DFT (r2SCAN) gives Sr12Al14O32Te [I-4] an E_form of -3.24 eV/atom.
r²SCAN+rVV10 gives CuNbSe2 [Pbca] an E_form of -0.73 eV/atom.
HSE06+D3 predicts that ordered MgSn0.5Ge0.5As2 [I-42m] has an E_form of -0.29 eV/atom.
r²SCAN+U+rVV10 predicts that Ni12O13 [C2/m] has an E_form of -1.12 eV/atom.